First-principles data

Within r2SCAN, a neutral vacant Zn site in rhombohedral La₃Rh₇Zn₂ in #166 (zinc-rich environment) is found to have an energy of formation of 1.84 eV.

Within r2SCAN, a neutral vacant Pd site in ullmannite-type PdSbSe (palladium-rich environment) is found to have an energy of formation of 1.56 eV.

Within r2SCAN, a neutral vacant Sr site in monoclinic strontium mononitride in #12 (Wyckoff position 4i (0.35, 0, 0.11), Sr-rich limit) is found to have an energy of formation of 3.45 eV.

Within r2SCAN, a neutral vacant Pd site in orthorhombic PdSn (palladium-rich environment) is found to have an energy of formation of 1.46 eV.

Within r2SCAN, a neutral vacant As site in monoclinic zinc diarsenide (Wyckoff position 4e at (0.24, 0.51, 0.94), As-rich limit) is found to have an energy of formation of 2.22 eV.

Within r2SCAN, a neutral vacant O site in tetragonal NaCuO in #139 (oxygen-rich environment) is found to have an energy of formation of 4.33 eV.

Within r2SCAN+U, a neutral vacant Ni site in tetragonal Ni(VO)₂(PO₄)₂·4H₂O in #87 (nickel-rich environment) is found to have an energy of formation of 4.02 eV.

Within r2SCAN, a neutral vacant O site in tetragonal Hf₂ON₂ in #139 (oxygen-rich environment) is found to have an energy of formation of 6.71 eV.

A neutral vacant N site in hexagonal MgMoN₂ in #194 (nitrogen-rich environment) was studied in r2SCAN, where its energy of formation equals 3.72 eV.

Within r2SCAN+rVV10, a neutral vacant Pt site in hexagonal BaPtSb in #187 (platinum-rich environment) is found to have an energy of formation of 1.10 eV.

Within r2SCAN, a neutral vacant Si site in tetragonal Cr₅Si₃ (4a site (0, 0, 0.25), Si-rich conditions) is found to have an energy of formation of 0.96 eV.

A neutral vacant Se site in hexagonal Mo₁₅Se₁₉ in #176 (Wyckoff position 4e at (0, 0, 0.16), Se-rich limit) was studied in r2SCAN, where its energy of formation equals 2.46 eV.

A neutral vacant O site in monoclinic Ca₂BiScO₆ in #14 (Wyckoff position 4e at (0.36, 0.2, 0.06), O-rich limit) was studied in r2SCAN, where its energy of formation equals 2.76 eV.

A neutral vacant Be site in tetragonal beryllium diphosphide in #92 (beryllium-rich environment) was studied in r2SCAN, where its energy of formation equals 3.73 eV.

Within r2SCAN, a neutral vacant Co site in τ-boride Zr₂Co₂₁B₆ (32f (0.39, 0.39, 0.39), under cobalt-rich growth conditions) is found to have an energy of formation of 1.11 eV.

Within r2SCAN, a neutral vacant Gd site in monoclinic gadolinium pyrosilicate in #14 (Wyckoff position 4e at (0.03, 0.11, 0.36), Gd-rich limit) is found to have an energy of formation of 13.87 eV.

Within r2SCAN, a neutral Ga vacancy in KGa3 in I-4m2 (site 8i at 0.31 0 0.39, Ga-rich) is found to have an energy of formation of 1.09 eV.

Within r2SCAN, a neutral Mo vacancy in B19 MoIr in Pmma (Mo-rich) is found to have an energy of formation of 3.33 eV.

A neutral Ca vacancy in CaV2O6 in C2/m (Ca-rich) was studied in r2SCAN, where its energy of formation equals 11.45 eV.

A neutral Y vacancy in Y5Si4 in Pnma (site 4c at 0.14 0.25 0.01, Y-rich) was studied in r2SCAN, where its energy of formation equals 1.71 eV.

Within r2SCAN, a neutral vacant Pd site in orthorhombic Ca₃Pd in #62 (palladium-rich environment) is found to have an energy of formation of 1.85 eV.

A neutral Si vacancy in Sm3Si2O6Cl5 in C2/m (Si-rich) was studied in r2SCAN, where its energy of formation equals 12.99 eV.

A neutral Te vacancy in CrGeTe3 in R-3 (Te-rich) was studied in r2SCAN+rVV10, where its energy of formation equals 1.85 eV.

Within r2SCAN+rVV10, a neutral vacant N site in monoclinic C₄H₂₀MnN₄Te₂ in #15 (8f (0.11, 0.24, 0.05), under nitrogen-rich growth conditions) is found to have an energy of formation of 1.35 eV.